Compound	Symmetry	Functional	Remark	Mixing energy relative to PbS and PbSe in the Fm-3m structure [meV atom⁻¹]
Pb2SeS	P4/mmm	WC	doubtful: it includes the strain energy of another functional's geometry	13.23